DFT results

1. Ti2CCl2 (space group P-3m1, No. 164): r²SCAN+rVV10 solar-weighted absorptance of a planar surface 56 %, plasmonic figure of merit −ε′/ε″ at 633 nm 0.00, spectral reflectance at 633 nm 35 %, reflectance contrast between polarisations at 633 nm 13 points
2. Zn2GaTe2SeI (space group Cm, No. 8): DFT-r2SCAN total magnetic moment per atom 0.00 μ_B/atom
3. Mg4ScO4N (space group I4/mmm, No. 139), temperature: 300, grain: 20: DFT-r2SCAN LTC in the direction of easiest heat flow at 300 K from the phonon Boltzmann equation at the r2SCAN level 25.98 W m⁻¹ K⁻¹, r2SCAN-BTE orientationally averaged lattice thermal conductivity at 300 K in the isotopically pure limit 26.31 W m⁻¹ K⁻¹, Γ_4ph/Γ_total of heat-carrying phonons at 300 K (r2SCAN, BTE) 9 %, mean free path above which phonons carry half of the heat at 300 K (Boltzmann transport, r²SCAN) 40.1 nm
4. CsNi2P2 (space group I4/mmm, No. 139): DFT-r2SCAN theoretical energy gap 0.00 eV
5. NaBaC8 (space group P3m1, No. 156): r²SCAN+rVV10 average volume per atom 13.9 Å^3/atom
6. CsAu2F7 (space group Aea2, No. 41): DFT-HSE06 theoretical direct band gap 4.14 eV
7. Bi(CO3)(OH) (space group P2_12_12_1, No. 19): DFT-HSE06 theoretical energy gap 5.19 eV
8. Mg2MnGa3 (space group Cmcm, No. 63): DFT-r2SCAN average volume per atom 16.9 Å^3/atom
9. RaWO4 (space group I41/a), temperature: 600: Boltzmann equation in PBEsol PBEsol mean lattice thermal conductivity κL at 600 K 1.04 W m⁻¹ K⁻¹
10. ZnInGaSe4 (space group I-4, No. 82): G0W0 from r²SCAN minimum direct G0W0 band gap (r2SCAN starting point) 2.29 eV, minimum direct gap minus fundamental gap from G0W0 on top of r2SCAN 0.00 eV
11. KScO2 (space group R-3m, No. 166): a calculation of effective masses (r²SCAN on HSE06's structure, without spin-orbit coupling) ⟨mh*⟩ 1.65 m₀, conduction-band density of states effective mass 1.86 m₀, electron effective mass in the lightest direction 0.81 m₀, electron effective mass in the heaviest direction 0.88 m₀, energy of the next band above the CBM at the same k-point, relative to the CBM 2.17 eV, hole DOS mass 3.54 m₀
12. CaZnSb2 (space group I4/mmm, No. 139): r²SCAN+rVV10 spectral bandwidth of optical hyperbolicity 1.17 eV, C* (CIE L*C*h) 14, CIELAB lightness 67, CIELAB red–green component 1, colour coordinate b* -14, smallest principal plasma frequency ħω_p 0.86 eV
13. Cs3SbTe4 (space group I-43m, No. 217): r²SCAN+rVV10 total magnetic moment per atom 0.00 μ_B/atom
14. Tl3BaInI6 (space group I4mm): DFT-r2SCAN average volume per atom 41.5 Å^3/atom
15. IrTeSe (space group P3m1, No. 156): optB86b-vdW total magnetic moment per atom 0.00 μ_B/atom
16. C15 ScAl2: DFT-r2SCAN ΔHf -0.53 eV per atom; vs expt.: formation enthalpy -141.6 kJ/mol (reaction calorimetry)
17. Y3Pd2Pt4In3 (space group I4/mmm, No. 139): r²SCAN, for the best-conducting or the mean polarisation (remark: above a zero of ε1 at 2.62 eV that is too damped to count) lowest plasmon energy ħω_p (highest-conductivity or averaged polarization) 12.22 eV
18. Co4AlB4 (space group Immm, No. 71): DFT-r2SCAN (remark: the magnetic order is undecided) highest magnetic moment on any atom 0.34 μ_B, magnetization 0.00 T, abs((N_↑ − N_↓)/(N_↑ + N_↓)) at EF 0.0 %, lowest energy among non-FM spin configurations, referenced to FM -2 meV per magnetic atom
19. Mg5Sb2Te2 (space group P-3m1, No. 164): rev-vdW-DF2 average volume per atom 26.4 Å^3/atom
20. ZrB12 (space group Fm-3m): DFT-r2SCAN spin polarization of the current (negative for minority spin) 0.0 %, smallest unscreened plasma frequency for any polarisation direction 6.67 eV, maximum plasma frequency over all directions 6.67 eV, resistivity–MFP product 13.1 10⁻¹⁶ Ω m², ρ × λ (best axis) 13.1 10⁻¹⁶ Ω m², highest ρλ among the transport axes 13.1 10⁻¹⁶ Ω m²
21. NbAuAl (space group P6_3/mmc, No. 194): r²SCAN+rVV10 mass density 10.59 g/cm3, decomposition energy ΔEd (compound minus competing phases) 10 meV atom⁻¹, cohesive energy 5.09 eV per atom, D(EF) 0.58 per eV per atom
22. Li2HgSCl2 (space group Cmc2_1, No. 36): r²SCAN+rVV10, for one domain at 0 K magnitude of the longitudinal piezoelectric coefficient d33 along c 9.8 pC/N
23. LiMgPd2Sb2 (space group P-4m2, No. 115): DFT-r2SCAN average volume per atom 20.2 Å^3/atom
24. PbMgF6 (space group R-3): DFT-r2SCAN electronic dielectric constant 2.36